Simulation summary

* CaTeF6 in Fm-3m: HSE06 calculated E_g 5.75 eV
* K4TeO4 in P-1: HSE06 calculated E_g 3.09 eV
* Zn2Sn2Sb3P in C2: G0W0 with spin-orbit coupling calculated E_g 0.44 eV
* Be2Pb2AsP3 in C2: HSE06 calculated E_g 0.55 eV